Calculated properties

LiFeAs (P4/nmm)
functional: DFT (r2SCAN)
magnetic moment: 0.00 μB per atom